Calculated properties

Crystal; Space group; System; Functional; Remark; Result
MoSi2; I4/mmm, #139; Sn diffusion by exchange with a vacancy, substitutional on the Si site, paired with V_Si; optB86b-vdW on r2SCAN geometries; "not checked against measurements; activation energies built on it missed their lab check"; "migration barrier within the (001) plane 0.77 eV; upper bound on the migration barrier for three-dimensional diffusion 1.52 eV; peak energy of the highest impurity–vacancy exchange step, measured from the most strongly bound impurity–vacancy pair 0.46 eV"
NiSi; Pnma, #62; Co diffusion by exchange with a vacancy, at a Ni lattice site with a paired Ni vacancy, cell axes ordered b < a < c; RPBE on r2SCAN geometries; "not checked against measurements; activation energies built on it missed their lab check"; "migration energy along [010] 2.46 eV; upper bound on the migration barrier for three-dimensional diffusion 2.74 eV; peak energy of the highest impurity–vacancy exchange step, measured from the most strongly bound impurity–vacancy pair 2.46 eV"
fluorite CaF2; -; diffusion of the O_F-Va_F complex, path: the lowest for long-range travel, charge 0; DFT-r2SCAN; not checked against measurements; "migration energy ΔEm 1.01 eV; activation volume for migration (positive when the barrier increases with pressure) 0.6 Å^3; minimum ∂Em/∂ε_biax over orientations, (001) plane, tensile strain positive -81 meV/%; highest slope of migration energy vs. tensile biaxial strain in the (001) plane among hop orientations 34 meV/%; smallest signed change in migration barrier per unit tensile strain over all orientations, uniaxial stress along [110] -50 meV/%; (∂Em/∂ε)_max over orientations, uniaxial stress along [110], tension positive 9 meV/%"
alpha-GaN; -; diffusion of interstitial Ni, path: the lowest for long-range travel within one plane, charge +2; DFT-r2SCAN; not checked against measurements; migration energy ΔEm 1.55 eV